DFT results

Compound & Space group & System & Method & Remark & Maximum zone-center phonon frequency (no LO-TO splitting) [1/cm] \\
\hline
CdCu2GeTe4 & No. 121 & at a pressure of 0.5 GPa & MACE-MPA-0+D3(BJ) (machine-learned potential) & without LO-TO splitting & 217 \\